First-principles data

formula	space group	system	method	remark	highest-frequency Γ mode without LO–TO splitting [cm⁻¹]
barium aluminum niobium oxide (Ba2AlNbO6)	Fm-3m	uniaxial strain ∥ [111]: -1.2%	PBEsol	without LO-TO splitting	767
magnesium cadmium mercury sulfide (MgCd3Hg2S6)	P3m1	under uniaxial strain of +1.6% in the [11-20] direction, other dimensions fixed	PBEsol	without LO-TO splitting	350
rubidium lithium cadmium selenide (RbLiCdSe2)	I-4m2	in the RbLiCdS2 lattice	PBEsol	without LO-TO splitting	345
KSnFI2	P2_1/m	+1.5% (001) biaxial strain	HSE06+D3(BJ)	without LO-TO splitting	411
Ga5PAs2Sb2	Imm2	-	PET-OMat-S (machine-learned potential)	without LO-TO splitting	329
Sc-Ni-Pd-In compound ScNiPdIn	F-43m	-	HSE06	without LO-TO splitting	223
WMoO6	R3m	at 8 GPa	MACE-MPA-0 (machine-learned potential)	without LO-TO splitting	1076
lithium iron titanium oxide (LiFeTi2O6)	R3	-	PBEsol	not the ground state; without LO-TO splitting	710
Li-Be-Zr-Au compound LiBeZrAu	F-43m	-	PBEsol	without LO-TO splitting	398
Ag2HgSiSe4	I-42m	[110]–[001] shear strain: +2.25%	PBEsol	without LO-TO splitting	395
La2Mn2O3S2	I4/mmm	-	r2SCAN	not the ground state; without LO-TO splitting	491
cobalt aluminum germanide (Co3Al2Ge2)	Immm	+0.5% (100) biaxial strain	r2SCAN	without LO-TO splitting	382
Pt-Ag compound PtAg3	Pm-3m	uniaxial strain ∥ [111]: +3%	PBEsol	without LO-TO splitting	188
ordered LaSb0.2P0.8	Immm	-	PBEsol	without LO-TO splitting	259
Sc-Cu-Zn compound Sc3Cu2Zn	P4/mmm	-	MACE-MPA-0 (machine-learned potential)	without LO-TO splitting	166
ordered In0.5Ga0.5N	R3m	-	r2SCAN	without LO-TO splitting	701